Calculated properties

Crystal & System & Theory & Remark & Result \\
\hline
reaction [WOF4(OH)]⁻ + HF ⇌ [WOF5]⁻ + H2O in aqueous solution & - & ωB97M-V/SMD//B3LYP-D4 with no outer waters & not checked against measurements, and ωB97M-V/SMD's mean absolute error on binding constants is 8.1 log units & log K value for the reaction at 25 °C 3.3; standard Gibbs free energy of reaction at 25 °C -18.7 kJ/mol \\
reaction [Ti(OH)4(H2O)2] + CH2O2 ⇌ [TiO(CHO2)(OH)(H2O)3] + H2O in aqueous solution & ligand, in any protonation state: formate & ωB97M-V/SMD//B3LYP-D4 with no outer waters & not checked against measurements, and ωB97M-V/SMD's mean absolute error on binding constants is 8.1 log units & log K value for the reaction at 25 °C 3.2; standard Gibbs free energy of reaction at 25 °C -18.5 kJ/mol \\
aqueous reaction of [VO2(H2O)4]⁺ with C6H8O7 to form [VO(C6H7O7)(OH)(H2O)]⁺ and 3 H2O & ligand, in any protonation state: citrate & ωB97M-V/C-PCM//B3LYP-D4 with no outer waters & not checked against measurements, and ωB97M-V/SMD's mean absolute error on binding constants is 8.1 log units & log K value for the reaction at 25 °C 4.0 \\
proton-assisted ligand exchange of aqueous [As(OH)3] with Cl⁻ ([As(OH)3] + Cl⁻ + H⁺ ⇌ [AsCl(OH)2] + H2O) & - & ωB97M-V/SMD//B3LYP-D4 with 12 explicit outer waters plus a DLPNO-CCSD(T) correction found without them & not checked against measurements, and ωB97M-V/SMD's mean absolute error on binding constants is 1.8 log units; a structure keeps a stray imaginary mode & log K value for the reaction at 25 °C -1.3 \\
reaction [Si(OH)4] + C2H6O2 ⇌ [Si(C2H5O2)(OH)3] + H2O in aqueous solution & ligand, in any protonation state: ethylene glycol & PBE0-D3(BJ)/SMD//B3LYP-D4 with 12 explicit outer waters & not checked against measurements, and ωB97M-V/SMD's mean absolute error on binding constants is 1.8 log units & log K value for the reaction at 25 °C -1.9 \\
reaction [B(OH)3] + C6H6O2 ⇌ [B(C6H5O2)(OH)2] + H2O in aqueous solution & ligand, in any protonation state: catecholate & DLPNO-CCSD(T)/CBS//B3LYP-D4 plus ωB97M-V/SMD solvation with no outer waters & not checked against measurements, and ωB97M-V/SMD's mean absolute error on binding constants is 8.1 log units & log K value for the reaction at 25 °C -4.0 \\
aqueous equilibrium [MoO2(OH)2(H2O)] + Cl⁻ + H⁺ ⇌ [MoO2Cl(OH)(H2O)2] & - & ωB97M-V/SMD//B3LYP-D4 with 12 explicit outer waters plus a DLPNO-CCSD(T) correction found without them & not checked against measurements, and ωB97M-V/SMD's mean absolute error on binding constants is 1.8 log units & log K value for the reaction at 25 °C 5.6 \\
H⁺-consuming complexation of aqueous [Hf(OH)4(H2O)2] by NCS⁻ yielding [Hf(NCS)(OH)3(H2O)2] and H2O & ligand, in any protonation state: thiocyanate & ωB97M-V/SMD//B3LYP-D4 with 12 explicit outer waters plus a DLPNO-CCSD(T) correction found without them & not checked against measurements, and ωB97M-V/SMD's mean absolute error on binding constants is 1.8 log units & log K value for the reaction at 25 °C 6.3 \\
ligand exchange between [SiO2(OH)2]²⁻ and C4H6O5 in water (yielding [Si(C4H3O5)(OH)3]²⁻ + H2O) & ligand, in any protonation state: L-malate & PBE0-D3(BJ)/SMD//B3LYP-D4 with 12 explicit outer waters & not checked against measurements, and ωB97M-V/SMD's mean absolute error on binding constants is 1.8 log units & log K value for the reaction at 25 °C 10.1 \\
proton-assisted ligand exchange of aqueous [ZrCl(OH)3(H2O)2] with Cl⁻ ([ZrCl(OH)3(H2O)2] + Cl⁻ + H⁺ ⇌ [ZrCl2(OH)2(H2O)2] + H2O) & - & ωB97M-V/SMD//B3LYP-D4 with 12 explicit outer waters & not checked against measurements, and ωB97M-V/SMD's mean absolute error on binding constants is 1.8 log units & log K value for the reaction at 25 °C 0.5; standard Gibbs free energy of reaction at 25 °C -2.9 kJ/mol \\
reaction [Zr(OH)4(H2O)2] + C4H6O6 ⇌ [Zr(C4H3O6)(OH)(H2O)4] + H2O in aqueous solution & ligand, in any protonation state: L-tartrate & PBE0-D3(BJ)/SMD//B3LYP-D4 with 12 explicit outer waters & not checked against measurements, and ωB97M-V/SMD's mean absolute error on binding constants is 1.8 log units & log K value for the reaction at 25 °C 9.3 \\
reaction [NbO(OH)3(H2O)2] + C4H6O6 ⇌ [Nb(C4H4O6)(OH)3(H2O)] + 2 H2O in aqueous solution & ligand, in any protonation state: L-tartrate & PBE0-D3(BJ)/SMD//B3LYP-D4 with 12 explicit outer waters & not checked against measurements, and ωB97M-V/SMD's mean absolute error on binding constants is 1.8 log units & log K value for the reaction at 25 °C 7.7 \\
the aqueous equilibrium [HfCl2(OH)4]²⁻ + Cl⁻ + H⁺ ⇌ [HfCl3(OH)3]²⁻ + H2O & - & LC-ωPBE-D3(BJ)/SMD//B3LYP-D4 with no outer waters and a literature proton hydration energy & not checked against measurements, and ωB97M-V/SMD's mean absolute error on binding constants is 8.1 log units & log K value for the reaction at 25 °C 12.9 \\
reaction [Hf(OH)4(H2O)2] + C3H7NO2 ⇌ [Hf(C3H6NO2)(OH)3(H2O)] + 2 H2O in aqueous solution & ligand, in any protonation state: β-alaninate & ωB97M-V/SMD//B3LYP-D4 with 12 explicit outer waters plus a DLPNO-CCSD(T) correction found without them & not checked against measurements, and ωB97M-V/SMD's mean absolute error on binding constants is 1.8 log units & log K value for the reaction at 25 °C 2.2 \\
reaction [Si(C6H5O2)(OH)3] + C6H6O2 ⇌ [Si(C6H5O2)2(OH)2] + H2O in aqueous solution & ligand, in any protonation state: catecholate & r2SCAN-D4/SMD//B3LYP-D4 with 12 explicit outer waters & not checked against measurements, and ωB97M-V/SMD's mean absolute error on binding constants is 1.8 log units & log K value for the reaction at 25 °C -3.7 \\
reaction [TaO(OH)4(H2O)]⁻ + H4SiO4 ⇌ [TaO(H3SiO4)(OH)3(H2O)]⁻ + H2O in aqueous solution & ligand, in any protonation state: silicate & r2SCAN-D4/SMD//B3LYP-D4 with no outer waters & not checked against measurements, and ωB97M-V/SMD's mean absolute error on binding constants is 8.1 log units & log K value for the reaction at 25 °C 5.0 \\
reaction [WO2(OH)2(H2O)2] + C6H6O ⇌ [WO2(C6H5O)(OH)(H2O)2] + H2O in aqueous solution & ligand, in any protonation state: phenolate & ωB97M-V/SMD//B3LYP-D4 with 12 explicit outer waters plus a DLPNO-CCSD(T) correction found without them & not checked against measurements, and ωB97M-V/SMD's mean absolute error on binding constants is 1.8 log units & log K value for the reaction at 25 °C 2.0 \\
ligand exchange between [HfF4(OH)2]²⁻ and HF in water (yielding [HfF5(OH)]²⁻ + H2O) & - & r2SCAN-D4/SMD//B3LYP-D4 with no outer waters & not checked against measurements, and ωB97M-V/SMD's mean absolute error on binding constants is 8.1 log units & log K value for the reaction at 25 °C 12.1 \\
aqueous equilibrium [MoO3(OH)]⁻ + C3H6O3 ⇌ [MoO2(C3H4O3)(OH)(H2O)]⁻ & ligand, in any protonation state: L-lactate & ωB97M-V/SMD//B3LYP-D4 with 12 explicit outer waters plus a DLPNO-CCSD(T) correction found without them & not checked against measurements, and ωB97M-V/SMD's mean absolute error on binding constants is 1.8 log units & log K value for the reaction at 25 °C 2.7 \\
ligand exchange between [SiF3(OH)3]²⁻ and HF in water (yielding [SiF4(OH)2]²⁻ + H2O) & - & DLPNO-CCSD(T)/CBS//B3LYP-D4 plus ωB97M-V/SMD solvation with no outer waters & not checked against measurements, and ωB97M-V/SMD's mean absolute error on binding constants is 8.1 log units & log K value for the reaction at 25 °C 12.1 \\
reaction [Hf(OH)2(H2O)6]²⁺ + H4SiO4 ⇌ [Hf(H3SiO4)(OH)(H2O)5]²⁺ + 2 H2O in aqueous solution & ligand, in any protonation state: silicate & r2SCAN-D4/SMD//B3LYP-D4 with no outer waters & not checked against measurements, and ωB97M-V/SMD's mean absolute error on binding constants is 8.1 log units & log K value for the reaction at 25 °C 4.3 \\
reaction [WO2F4]²⁻ + HF ⇌ [WOF5(OH)]²⁻ in aqueous solution & - & LC-ωPBE-D3(BJ)/SMD//B3LYP-D4 with no outer waters & not checked against measurements, and ωB97M-V/SMD's mean absolute error on binding constants is 8.1 log units & log K value for the reaction at 25 °C -7.3 \\
the aqueous equilibrium [WO2(OH)2(H2O)2] + H4SiO4 ⇌ [WO2(H3SiO4)(OH)(H2O)2] + H2O & ligand, in any protonation state: silicate & ωB97M-V/SMD//B3LYP-D4 with 12 explicit outer waters & not checked against measurements, and ωB97M-V/SMD's mean absolute error on binding constants is 1.8 log units & log K value for the reaction at 25 °C 0.7; standard Gibbs free energy of reaction at 25 °C -4.0 kJ/mol \\
reaction [WO2(OH)2(H2O)2] + C6H8O7 ⇌ [WO(C6H6O7)(OH)2] + 3 H2O in aqueous solution & ligand, in any protonation state: citrate & PBE0-D3(BJ)/SMD//B3LYP-D4 with no outer waters & not checked against measurements, and ωB97M-V/SMD's mean absolute error on binding constants is 8.1 log units & log K value for the reaction at 25 °C 8.8 \\